{"formula": "NaAlTi7O16", "sg": "Pmm2", "xc": "B3LYP", "atomic volume [Å3/atom]": 14}
{"formula": "CsNaY3(O2)F9(011) slab", "sg": "Amm2", "xc": "r2SCAN+rVV10", "remark": "may be polar", "specific surface energy [J m⁻²]": 0.8}
{"formula": "KBeAlAsP", "sg": "Imm2", "case": "temperature: 300", "xc": "Boltzmann equation in PET-MAD, on a structure that the potential relaxed and DFT didn't", "fractional contribution of the wave-like channel to κph at T = 300 K from the BTE using a machine-learning potential (MLP) [%]": 2.44, "four-phonon scattering fraction for heat-carrying phonons at 300 K (BTE, MLIP) [%]": 18.0, "cutoff MFP giving half of the total lattice thermal conductivity at 300 K by the BTE with a machine-learned force field [nm]": 20.8, "a-axis lattice thermal conductivity at 300 K (BTE, machine-learned potential) [W/mK]": 5.14, "BTE-calculated LTC along the b axis at 300 K using a machine-learning force field (MLFF) [W/mK]": 5.82, "κL along c at 300 K (MLIP-BTE) [W/mK]": 1.59}
{"formula": "BN (boron nitride)", "sg": "F-43m", "case": "temperature: 300", "xc": "r2SCAN+rVV10", "c-axis lattice thermal conductivity at 300 K from the Boltzmann transport equation with r2SCAN [W/mK]": 867.87, "measured": "thermal conductivity 7.4 W/(cm K) (zincblende)"}
{"formula": "Cu4TeS3", "sg": "I-42m", "xc": "r2SCAN+rVV10", "formation enthalpy [eV/atom]": -0.2}
{"formula": "Pb2Ta2O7 (lead pyrotantalate)", "sg": "Cmc21", "xc": "HSE06", "calculated electronic band gap [eV]": 4.0}
{"formula": "Zn2TeS", "sg": "Cm", "xc": "G0W0 with spin-orbit coupling", "calculated electronic band gap [eV]": 2.3, "measured": "ZnS0.5Te0.5 (alloy): band gap 2.36 eV"}
{"formula": "LiMo3O6", "sg": "P6322", "xc": "r²SCAN", "total magnetic moment per atom [μB/atom]": 0.0}
{"formula": "BaN4", "sg": "Pnma", "xc": "r²SCAN", "formation enthalpy [eV/atom]": -0.3}
{"formula": "Li6RhH8", "sg": "Fm-3m", "xc": "PBEsol", "shear modulus μ [GPa]": 32, "modulus of elasticity [GPa]": 74}
{"formula": "Li2Bi2Nb2O9", "sg": "P-3c1", "xc": "HSE06", "calculated smallest direct band-gap energy Eg,dir [eV]": 4.38, "calculated electronic band gap Eg with SOC included [eV]": 3.98, "density [g cm⁻³]": 5.60, "E_hull (compound itself excluded from the hull) [meV/atom]": 92}
{"formula": "NaCuMgTiO4", "sg": "P21/m", "xc": "r2SCAN+U", "atomic volume [Å3/atom]": 11}
{"formula": "W9C4", "sg": "R32", "xc": "r²SCAN", "compression modulus [GPa]": 352}
{"formula": "Na2YScSeS3", "sg": "R3m", "xc": "r²SCAN", "shear modulus μ [GPa]": 34, "modulus of elasticity [GPa]": 83}
{"formula": "Cs4Cu6O5", "sg": "P63/m", "xc": "r2SCAN+U", "total magnetic moment per atom [μB/atom]": 0.0}
{"formula": "AlTi2O4N", "sg": "Cmcm", "xc": "r²SCAN", "formation enthalpy [eV/atom]": -2.9}
{"formula": "TiWRe2", "sg": "Fm-3m", "xc": "r²SCAN", "density [g cm⁻³]": 16.58, "E_hull (compound itself excluded from the hull) [meV/atom]": -70, "cohesive energy (E_coh) [eV/atom]": 7.33, "total DOS at the Fermi energy [per eV per atom]": 0.27}
{"formula": "Pb3Cu8ZnO8", "sg": "P2", "xc": "r2SCAN+U", "compression modulus [GPa]": 62}
{"formula": "Zr2O", "sg": "P-3m1", "xc": "r²SCAN", "logarithmic moment ω_log of the Eliashberg spectral function at the r2SCAN level [meV]": 24.3, "intrinsic London penetration depth calculated with r²SCAN [nm]": 54, "ξ0 (clean limit, r2SCAN) [nm]": 3816, "λ⟨ω²⟩ (r2SCAN) [meV²]": 294}
{"formula": "tetragonal scheelite bismuth vanadate", "xc": "r2SCAN+U", "density [g cm⁻³]": 7.05, "E_hull (compound itself excluded from the hull) [meV/atom]": -57, "measured": "BiVO4 (pucherite, Pbcn): density 6.57 g/cm³ (calculated from X-ray cell)"}
{"formula": "BaAu2SiS4", "sg": "C2221", "xc": "r2SCANh", "calculated smallest direct band-gap energy Eg,dir [eV]": 2.55, "density [g cm⁻³]": 5.84, "E_hull (compound itself excluded from the hull) [meV/atom]": 23}
{"formula": "Ti4CN3", "sg": "R-3m", "xc": "r²SCAN", "r2SCAN resistivity of a square wire of width 8 nm at 300 K, including any spin-orbit correction [μΩ·cm]": 26.9, "Drude relaxation time at 300 K (r2SCAN, with any spin-orbit correction) [fs]": 6.7, "electrical resistivity due to phonon scattering at 77 K in the Ziman approximation, using r2SCAN with any correction for spin-orbit interaction [μΩ·cm]": 1.18, "Drude plasma frequency from r2SCAN, SOC-corrected where applicable [eV]": 6.33, "phonon-limited TCR at 300 K (r2SCAN, including any SOC correction) [% per K]": 0.454, "resistivity anisotropy ρ_max/ρ_min": 1.21}
{"formula": "GaSnSbO6", "sg": "P42nm", "case": "temperature: 300, bands: hse06, carriers: electrons, doping: 19", "xc": "strained cells' levels (r2SCAN, without spin-orbit coupling)", "deformation potential Ξ of the conduction band [eV]": 10.3}
{"formula": "ScSbO3", "sg": "Pnma", "xc": "r²SCAN", "density [g cm⁻³]": 5.55, "E_hull (compound itself excluded from the hull) [meV/atom]": 154, "cohesive energy (E_coh) [eV/atom]": 5.50}